Simulation summary

[r2SCAN] (11-20)-oriented SiC surface (space group P3m1): work function φ = 5.01 eV; vs experiment: SiC (4H, P63mc): work function = 4.5 eV
[r2SCAN+U] Fe2GeO5 (space group Imm2), temperature: 300: r2SCAN+U BTE 4ph share of heat-carrying phonon scattering at room temperature = 5.2 %, thermal-conductivity-weighted median phonon mean free path Λ50 at room temperature (Boltzmann transport, r2SCAN with Hubbard U) = 60.3 nm
[r2SCAN] (12-32)-oriented Sr₃LaTiNb₃O₁₂ surface (space group R-3m): surface energy γ = 1.31 J/m^2
[r2SCAN] (111)-oriented LiSrO surface (space group P4/nmm): work function φ = 2.28 eV
[r2SCAN] Sc₃GeB (space group Pm-3m): E_f = -0.59 eV/atom
[PBEsol] ScTa₄C₄ (space group I4/m): mean atomic volume = 12.3 Å³ per atom
[r2SCAN+rVV10] Bi₂OS₂ (space group P4/nmm): phononic thermal conductivity κph parallel to the crystallographic a axis at room temperature from the BTE at the r2SCAN level = 3.89 W/(m K), component of the lattice thermal conductivity tensor along b at room temperature (DFT-r2SCAN, BTE) = 3.89 W/(m K), κL,c(300 K) from DFT (r2SCAN) + phonon BTE = 0.94 W/(m K), MFP below which phonons contribute 50% of κ_lat at room temperature (r²SCAN, BTE) = 9.6 nm, average lattice thermal conductivity κL at room temperature without isotope scattering (Boltzmann transport equation, r2SCAN) = 2.91 W/(m K), proportion of heat-carrying phonon scattering due to four-phonon interactions in an r2SCAN BTE calculation at room temperature = 9.6 %
[r2SCAN, quasi-harmonic to first order] LaMnAsO6 (space group P312): mean linear thermal expansion coefficient at room temperature from r2SCAN = 3.9 10⁻⁶/K, average linear thermal expansion coefficient from 300 to 1000 K calculated with r2SCAN = 5.2 10⁻⁶/K, r2SCAN Grüneisen parameter γ at room temperature = 0.76, αV BT (300 K, r²SCAN) = 1.86 MPa/K
[r2SCAN] TiN₂ (space group P-6m2): density = 4.31 g/cm^3, energy above the convex hull of competing phases = 528 meV/atom, cohesive energy Ec = 5.56 eV/atom, density of states at the Fermi level = 0.32 per eV per atom
[r2SCAN] (211)-oriented Ta₃Os surface (space group Pm-3n): work function φ = 4.15 eV
[r2SCAN] Sc2O2Te (space group P-3m1): K0 = 118 GPa
[r2SCAN, quasi-harmonic to first order] Li₄NiGa₂ (space group R-3m): mean linear thermal expansion coefficient at room temperature from r2SCAN = 30.0 10⁻⁶/K, r2SCAN Grüneisen parameter γ at room temperature = 1.31, αV BT (300 K, r²SCAN) = 3.42 MPa/K
[r2SCAN+rVV10] (BF₃)(CF₄)₂(ClO₂F) (space group P1): total magnetic moment per atom = 0.00 μB per atom
[r2SCAN] RbAu₂In₃ (space group P-3m1): G-modulus = 13 GPa, Young's modulus (Y) = 34 GPa
[r2SCAN] (10-10)-oriented BeTaN₂ surface (space group P6₃mc): surface energy γ = 1.32 J/m^2
[r2SCAN+rVV10] CuAu-ordered GaAlAs2 (space group P-4m2): static k value = 11.6
[r2SCAN] Y2RuB6 (space group Pbam), (311) surface: surface energy γ = 2.35 J/m^2
[r2SCAN] ZrSnO₄ (space group Pmmm), temperature: 300: κL,c(300 K) from DFT (r2SCAN) + phonon BTE = 30.21 W/(m K)
[r2SCAN] Mg₄HfN₄ (space group R-3m): total magnetic moment per atom = 0.00 μB per atom
[r2SCAN+U] Sr₃LaAgMn₂O₉ (space group I4mm): E_f = -2.55 eV/atom
[r2SCAN] NdScCr₂B₈ (space group Amm2): mean atomic volume = 9.8 Å³ per atom
[HSE06] Cs₂GeTe₃ (space group P-1): mean atomic volume = 48.3 Å³ per atom
[r2SCAN] LaZr6Ni7In3Bi4 (space group R3): total magnetic moment per atom = 0.00 μB per atom
[r2SCAN] Ru₄Ga₂Al₂Si₃ (space group Pcca): E_f = -0.56 eV/atom
[r2SCAN] ScGe3 (space group Cmcm): E_f = -0.38 eV/atom
[r2SCAN] L12 FeNi₃: density = 8.87 g/cm^3, energy above the convex hull of competing phases = -29 meV/atom, cohesive energy Ec = 4.79 eV/atom, density of states at the Fermi level = 0.61 per eV per atom
[PBE0] Er2W3O12 (space group Ia-3d) (remark: without LO-TO splitting): highest phonon wavenumber at q = 0 (without LO–TO splitting) = 1023 1/cm
[HSE06] K₆Mg₃As₄S₁₂ (space group I-43d): E_f = -0.99 eV/atom
[r2SCAN] Al2B3 (space group P-31m): density = 2.90 g/cm^3, energy above the convex hull of competing phases = 35 meV/atom, cohesive energy Ec = 5.17 eV/atom, density of states at the Fermi level = 0.19 per eV per atom
[phonons at Γ and the response to a field (r2SCAN+rVV10)] CuZnAuSiTe₄ (space group I-4), temperature: 300, bands: hse06, carriers: electrons, doping: 19: zero-frequency dielectric constant ε(0) given to AMSET = 14.8, effective phonon energy for polar optical scattering = 15 meV
[r2SCAN+rVV10] BaZnSbP (space group P4/nmm), (101) surface: surface energy γ = 0.60 J/m^2
[r2SCAN's bands fitted to HSE06's (with spin-orbit coupling)] NaLaSn₃Te₅ (space group R3m), temperature: 600, bands: hse06, carriers: electrons, doping: 19: Eg of the adopted band structure in HSE06 with spin-orbit interaction = 0.43 eV